{"formula": "NiAgGaAl", "sg": "F-43m", "xc": "r2SCAN", "DOS near EF (about ±0.2 eV) [states/eV per atom]": 0.233, "average electron speed at the Fermi level [10⁵ m/s]": 10.96, "ħω_p (directional average) [eV]": 7.350, "direction-averaged ρλ [10⁻¹⁶ Ω m²]": 10.09}
{"formula": "1T-MnSe2", "sg": "P-3m1", "xc": "vdW-DF-cx", "DOS near EF (about ±0.4 eV) [states/eV per atom]": 0.607, "spin polarization around the Fermi energy [%]": -21.41, "max. atomic spin moment ms [μ_B]": 2.983, "observed": "MnSe2 (pyrite, Pa-3): ordered moment 5 μB (for Mn)"}